* clean (111) surface of copper, Nb atom (bonded to 5 F, and to Cu of the surface) of intact adsorbed NbF5, coverage 1.14 × 10¹⁴ cm⁻²: PBEsol ΔSCF on r2SCAN+rVV10 geometries (remark: not checked against measurements; less sure for a transition metal in a compound) EB(Nb 3d5/2) + Φ(adsorbate-free surface) − EB(Nb 3d5/2 of Nb bonded to 5 F in gas-phase NbF5) -4.77 eV
* Mo (Im-3m), Cl-N pair (Cl on Mo's site and interstitial N), 108-site supercell: PBEsol on rescaled r2SCAN geometries (remark: not checked against measurements; the interaction reaches far, so further shells and periodic images may matter) maximum binding energy among the configurations examined (attraction positive) 1.208 eV
* near-interface V_O, SiO2 on the polar faces of GaN, 5.5 Å into the amorphous SiO2 from interface 2, the N face, (000-1), of GaN against SiO2, total charge 0, reaction: Si-Si + H2 → Si-H + H-Si: HISS (remark: one path at one site in one model; may include a change elsewhere in the stack; not checked against measurements) energy barrier from the initial state to the transition state 2.15 eV, reverse reaction barrier 3.58 eV, reaction energy -1.43 eV
* H/Si(100)-(2×1) with H-Si-Si-H dimers, etch step (*Si)2(*SiH)Si• + Br2(g) → (*Si)2(*SiH)SiBr + Br(g) (the dangling bond taking Br from Br2), periodic slab with a lateral area of 1.18 nm²: HSE06-D3(BJ)//r2SCAN+rVV10 (remark: not checked against measurements; its electronic state is in doubt) E_des of the gaseous product 0.51 eV